Calculated properties

[DFT (r2SCAN)] N4 Sc2 Zr3 (C2/m): intrinsic resistivity at 300 K = 35.5 uOhm cm
[DFT (r2SCAN)] Ge1 In4 La3 (I4/mcm): intrinsic resistivity at 300 K = 161.0 uOhm cm
[DFT (r2SCAN)] Ca2 In1 Pt2 (C2/c): intrinsic resistivity at 300 K = 30.1 uOhm cm
[DFT (r2SCAN)] Zr4BN3 (Pm-3m): intrinsic resistivity at 300 K = 23.2 uOhm cm